DFT results

Q: What does PBEsol+DMFT give for NiRh3 in Fmmm, no. 69?
A: The largest paramagnetic-state d-shell local moment at long times is 0.282 μ_B, the maximum instantaneous local moment of a d shell is 1.304 μ_B and the mass enhancement factor is 1.481.

Q: What does PBEsol+DMFT give for the neutral point defect Vac_Co in AuCo3N in Pm-3m, no. 221 (35 atoms per supercell)?
A: The largest paramagnetic-state d-shell local moment at long times is 1.040 μ_B and the maximum instantaneous local moment of a d shell is 1.671 μ_B.

Task: estimate the PBEsol+DMFT result for the point defect Nb_Ti in AlCoMoTi in F-43m, no. 216 (Nb doping level: 12.5%).
Answer: largest paramagnetic-state d-shell local moment at long times 0.539 μ_B and maximum instantaneous local moment of a d shell 1.740 μ_B

Task: estimate the PBEsol+DMFT result for Ag substituting for Cu (site 1 of 3) in CoCu6 in R-3m (16.7% Ag).
Answer: largest paramagnetic-state d-shell local moment at long times 1.054 μ_B and maximum instantaneous local moment of a d shell 1.672 μ_B

Task: estimate the PBEsol+DMFT result for the neutral point defect Ir_Ti (site 2 of 2) in AlZnCo2Ir2Ti2 in P-4m2, no. 115 (32 atoms per supercell).
Answer: largest paramagnetic-state d-shell local moment at long times 0.675 μ_B and maximum instantaneous local moment of a d shell 1.570 μ_B

Q: What does PBEsol+DMFT give for AlFeMnNb in F-43m, no. 216?
A: The largest paramagnetic-state d-shell local moment at long times is 0.781 μ_B, the maximum instantaneous local moment of a d shell is 1.998 μ_B and the mass enhancement factor is 1.619.

Q: What does PBEsol+DMFT give for FeRh2Se4 in P-1?
A: The largest paramagnetic-state d-shell local moment at long times is 1.324 μ_B and the maximum instantaneous local moment of a d shell is 2.019 μ_B.

Q: What does PBEsol+DMFT give for a two-dimensional (2D) nanosheet of MoCu2Se4 in P-42m, no. 111 (layer count 1)?
A: The largest paramagnetic-state d-shell local moment at long times is 0.039 μ_B and the maximum instantaneous local moment of a d shell is 1.752 μ_B.

Q: What does PBEsol+DMFT give for Nb2ScLuSi2 in P4mm, no. 99?
A: The largest paramagnetic-state d-shell local moment at long times is 0.096 μ_B, the maximum instantaneous local moment of a d shell is 1.723 μ_B and the mass enhancement factor is 1.036.

Task: estimate the PBEsol+DMFT result for a neutral W vacancy (site 3 of 3) in V2W3CN4 in P3m1 (40-atom cell).
Answer: largest paramagnetic-state d-shell local moment at long times 0.072 μ_B and maximum instantaneous local moment of a d shell 1.720 μ_B

Task: estimate the PBEsol+DMFT result for Co3Si in P6_3/mmc, no. 194.
Answer: largest paramagnetic-state d-shell local moment at long times 0.270 μ_B and maximum instantaneous local moment of a d shell 1.433 μ_B

Task: estimate the PBEsol+DMFT result for Ni3PdMn2 in P2/m, no. 10.
Answer: largest paramagnetic-state d-shell local moment at long times 3.658 μ_B and maximum instantaneous local moment of a d shell 3.793 μ_B